{"compound": "Ca2ZrO4", "space_group": "Pbca", "system": "temperature: 300", "method": "r2SCAN meta-GGA", "lattice thermal conductivity along c at 300 K by the Boltzmann equation in r2SCAN [W/(m K)]": 4.57}
{"compound": "Cu2InAlS4", "space_group": "I-4", "method": "r2SCANh", "magnetic moment [μB per atom]": 0.00}
{"compound": "YGe64", "space_group": "P-43m, cubic", "method": "r2SCAN meta-GGA", "volume [Å³ per atom]": 23.1}
{"compound": "SrCdBiH", "space_group": "P4/nmm", "method": "HSE06 hybrid DFT", "calculated band gap [eV]": 0.95}
{"compound": "Cu7Zn9", "space_group": "Pm-3m", "method": "r2SCAN meta-GGA", "density [g/cm³]": 8.51, "energy above competing phases [meV/atom]": 25, "cohesive energy [eV/atom]": 2.63, "states at Fermi level [per eV per atom]": 0.21}
{"compound": "Bi2AlSe2BrCl4", "space_group": "P-1, triclinic", "system": "(111) surface plane", "method": "r2SCAN+rVV10", "surface energy [J/m²]": 0.30}
{"compound": "Ti2InC MAX phase", "measured": "density 6.19 g/cm³ (X-ray diffraction)", "method": "r2SCAN meta-GGA", "density [g/cm³]": 6.13, "energy above competing phases [meV/atom]": -40, "states at Fermi level [per eV per atom]": 0.28}
{"compound": "ScNi2Ge", "space_group": "P63/mmc, hexagonal", "method": "r2SCAN meta-GGA", "resistivity at 300 K of a square wire 8 nm wide in r2SCAN, with any correction for spin-orbit coupling [μΩ cm]": 20.2, "Drude lifetime of the electrons at 300 K in r2SCAN, with any correction for spin-orbit coupling [fs]": 14.9, "phonon-limited resistivity at 77 K by Ziman's formula in r2SCAN, with any correction for spin-orbit coupling [μΩ cm]": 2.08, "plasma energy in r2SCAN, with any correction for spin-orbit coupling [eV]": 4.66, "rise of the phonon-limited resistivity with temperature at 300 K in r2SCAN, with any correction for spin-orbit coupling [% per K]": 0.370, "ratio of the highest to the lowest resistivity by direction in r2SCAN, with any correction for spin-orbit coupling": 3.50}
{"compound": "Cd4Al6O12Te", "space_group": "I-43m", "method": "HSE06 hybrid DFT", "calculated least direct gap [eV]": 3.88, "density [g/cm³]": 4.27, "energy above competing phases [meV/atom]": -50}
{"compound": "YHf5N6", "space_group": "C2/m, monoclinic", "method": "r2SCAN meta-GGA", "bulk modulus [GPa]": 261}
{"compound": "NbTe4Br", "space_group": "C2/c, monoclinic", "method": "strained cells' levels (r2SCAN, without spin-orbit coupling)", "electrons' deformation potential [eV]": 2.1}
{"compound": "PbTi2SnO6", "space_group": "P4/mmm, tetragonal", "method": "HSE06 hybrid DFT", "calculated band gap [eV]": 2.04}
{"compound": "MgZrO3", "space_group": "R3c, rhombohedral", "method": "r2SCAN meta-GGA", "lattice thermal conductivity in its best direction at 300 K by the Boltzmann equation in r2SCAN [W/(m K)]": 11.26}
{"compound": "Li4MgPd6Ag4Si16", "space_group": "F-43m", "system": "(110) surface", "method": "r2SCAN meta-GGA", "surface energy [J/m²]": 1.03}
{"compound": "CdGeN2", "space_group": "Pna21, orthorhombic", "method": "r2SCAN meta-GGA", "bulk modulus [GPa]": 163}
{"compound": "BiTeS3", "space_group": "P21/m, monoclinic", "method": "r2SCAN+rVV10", "density [g/cm³]": 5.13, "energy above competing phases [meV/atom]": 167, "cohesive energy [eV/atom]": 2.92, "states at Fermi level [per eV per atom]": 0.26}
{"compound": "ScAgGe", "space_group": "P-62m, hexagonal", "method": "Meep, on r2SCAN", "wire-grid extinction ratio at 365 nm [dB]": 28.8, "wire-grid transmittance at 365 nm [%]": 66}
{"compound": "Y2Zr3Si4", "space_group": "P41212, tetragonal", "system": "(110) surface plane", "method": "r2SCAN meta-GGA", "work function [eV]": 3.84}
{"compound": "Mg3GeN3", "space_group": "R-3, rhombohedral", "method": "r2SCAN meta-GGA", "calculated band gap [eV]": 2.52}
{"compound": "Cu2O", "space_group": "Pn-3m", "method": "r2SCAN meta-GGA", "lattice thermal conductivity in its best direction at 300 K by the Boltzmann equation in r2SCAN [W/(m K)]": 3.86}
{"compound": "Zn2TeSe", "space_group": "R3m", "method": "a fit to the RPA's screening (on r2SCAN's bands)", "inverse range of the screening [Å⁻¹]": 1.20}
{"compound": "Y5Ge2Sb2", "space_group": "Cmce, orthorhombic", "method": "r2SCAN meta-GGA", "shear modulus [GPa]": 38, "Young's modulus [GPa]": 96}
{"compound": "HgGa2Se2", "space_group": "R-3m, rhombohedral", "method": "r2SCAN+D4", "calculated band gap [eV]": 1.57}
{"compound": "Cu3ScS3", "space_group": "R-3, rhombohedral", "method": "r2SCAN meta-GGA", "shear modulus [GPa]": 43, "Young's modulus [GPa]": 111}